When Ba2ZrSnO6 (Fm-3m, No. 225) is calculated with r2SCAN, the magnetization M is 0.00 μ_B/atom.
When PbHfO4 (P2/c) is calculated with r2SCAN+rVV10, the magnetization M is 0.00 μ_B/atom.
When Pb8Zn3F22 (P21/c) is calculated with r2SCAN, the magnetization M is 0.00 μ_B/atom.
We ran r2SCAN on InGeTaO6 (P312, No. 149) and found that its magnetization M is 0.00 μ_B/atom.
We ran r2SCAN on Rh2In2Sn (P-3m1, No. 164) and found that its magnetization M is 0.00 μ_B/atom.
We ran r2SCAN+rVV10 on Pd2ZrTe4 (P-3m1, No. 164) and found that its magnetization M is 0.00 μ_B/atom.
When Ca2MgSi2O7 (P-421m) is calculated with r2SCAN, the magnetization M is 0.00 μ_B/atom.
We ran r2SCAN on Sr3SnSe4 (Pmm2) and found that its magnetization M is 0.00 μ_B/atom.
We ran r2SCAN on ScBe3AlC3 (R3m) and found that its magnetization M is 0.00 μ_B/atom.
When Li4Ca3O5 (R-3m, No. 166) is calculated with BEEF-vdW, the magnetization M is 0.00 μ_B/atom.
When ThPb4Bi (Cmcm, No. 63) is calculated with r2SCAN+rVV10, the magnetization M is 0.00 μ_B/atom.
We ran r2SCAN+rVV10 on RbYZnTe3 (R3m, No. 160) and found that its magnetization M is 0.00 μ_B/atom.
When KLiWO4 (P6_3, No. 173) is calculated with r2SCAN, the magnetization M is 0.00 μ_B/atom.
We ran r2SCAN+rVV10 on MoO3 (Ima2, No. 46) and found that its magnetization M is 0.00 μ_B/atom.
We ran r2SCAN+rVV10 on Au3Bi5Sb (P31m) and found that its magnetization M is 0.00 μ_B/atom.
When ThW2O8 (I4/m, No. 87) is calculated with rev-vdW-DF2, the magnetization M is 0.00 μ_B/atom.
We ran r2SCAN on LiZn(CO3)(OH) (Pmn2_1, No. 31) and found that its magnetization M is 0.00 μ_B/atom.
We ran r2SCAN on NpNiBN (P4/nmm, No. 129) and found that its magnetization M is 0.90 μ_B/atom.
We ran r2SCAN+rVV10 on KAs4O6I (P6/mmm) and found that its magnetization M is 0.00 μ_B/atom.
When Ni17Ag6Ge3 (P-1, No. 2) is calculated with r2SCAN (remark: the magnetic order is undecided), the magnetization M is 0.26 μ_B/atom.
We ran r2SCAN on LiLuS2 (R-3m) and found that its magnetization M is 0.00 μ_B/atom.
We ran r2SCAN on Mg2TiNi2 (P4/mmm, No. 123) and found that its magnetization M is 0.00 μ_B/atom.
We ran r2SCAN on KAgSc2S4 (R3m, No. 160) and found that its magnetization M is 0.00 μ_B/atom.
When W3ReB4 (Imm2, No. 44) is calculated with r2SCAN, the magnetization M is 0.00 μ_B/atom.